{"compound": "(111) surface of TiN with a full NH overlayer where the next nitrogen layer would lie", "system": "Ti atom (in Cl2Ti; bonded to 2 Cl, and to 3 N of the surface) of the adsorbed product of the step N-TiCl3* + H → N-TiCl2* + HCl (earlier: TiCl4 binds at N-H and loses Cl as HCl), areal coverage of 1.08 per square nanometer", "method": "RPBE ΔSCF on r2SCAN+rVV10 geometries", "remark": "its lab check passed, but had no case like this; an idealized termination; its calibration, in a metal, may not carry over; the product may have lower forms; less sure for a transition metal in a compound", "Ti 2p3/2 core-level binding energy relative to EF (calibrated against one experimental peak) [eV]": 455.31}
{"compound": "clean (001) face of TiSi2 in the C54 structure", "system": "surface Ti atom (bonded to H and 8 Si, and to B of the adsorbate; level with the adsorbate-free surface's top heavy atom) beside intact adsorbed BH3, areal coverage of 0.64 per square nanometer", "method": "PBEsol ΔSCF on r2SCAN+rVV10 geometries", "remark": "its lab check passed, but had no case like this; the thin slab distorts; the surface is metastable, as it has a lower form; its calibration, in a metal, may not carry over; a bond of the surface opens", "Ti 2p3/2 core-level binding energy relative to EF (calibrated against one experimental peak) [eV]": 453.94}
{"compound": "m-ZrO2(010) with TiN(001) top and bottom electrodes and 5.5 additional O atoms per nm²", "system": "Ti atom (bonded to 1 H at 1.75 Å and 6 N at 2.12 to 2.27 Å; bonded to the added H; 4.3 Å into the electrode from the electrode's outer plane) at interstitial H (3.3 Å into the electrode from the electrode's outer plane) in a stack", "method": "LAK ΔSCF on r2SCAN geometries", "remark": "atoms' shifts narrowly missed their lab check; one small model of the interface; a lower structure may be missing", "Fermi-level-referenced Ti 2p3/2 binding energy (calibrated with one measured line) [eV]": 454.90, "Ti 2p binding energy shift with respect to the average peak position within the electrode without the defect [eV]": -0.01}
{"compound": "amorphous HfO2 between Ti3AlC(001) electrodes", "system": "Ti atom (bonded to 2 C at 2.08 to 2.09 Å, 1 O at 2.08 Å and 2 Al at 2.86 to 2.91 Å; bonded to the added O; 2.1 Å into the electrode from the electrode's other outer plane) at interstitial O (4.0 Å into the electrode from the electrode's outer plane) in a stack", "method": "r2SCAN ΔSCF", "remark": "atoms' shifts narrowly missed their lab check; one small model of the interface; the stack's own moments are left out", "Fermi-level-referenced Ti 2p3/2 binding energy (calibrated with one measured line) [eV]": 454.51, "Ti 2p binding energy shift with respect to the average peak position within the electrode without the defect [eV]": 0.28}
{"compound": "bare Ti(0001)", "system": "surface Ti atom (bonded to 9 Ti, and to Cl of the adsorbate; level with the adsorbate-free surface's top heavy atom; one of 5 alike) beside the adsorbed product of the step MoCl5 → MoCl4* + Cl*, coverage 0.84 per nm²", "method": "RPBE ΔSCF on r2SCAN+rVV10 geometries", "remark": "its lab check passed, but had no case like this; the product may have lower forms", "Ti 2p3/2 core-level binding energy relative to EF (calibrated against one experimental peak) [eV]": 453.69, "Ti 2p3/2 binding energy shift relative to the substrate peak [eV]": -0.05}
{"compound": "pristine anatase TiO2(101)", "system": "surface Ti atom (bonded to 5 O, and to N of the adsorbate; 0.6 Å below the adsorbate-free surface's top heavy atom) beside intact adsorbed SiMe3(NMe2), areal coverage of 0.86 per square nanometer", "method": "PBEsol ΔSCF on r2SCAN+rVV10 geometries", "remark": "its lab check passed, but had no case like this; its calibration, in a metal, may not carry over; less sure, as electrons probably drifted into a level that the hole pulls down; less sure for a transition metal in a compound", "Ti 2p3/2 BE (vs. E_vac of the adsorbate-free surface, one-point calibration to experiment) [eV]": 462.93}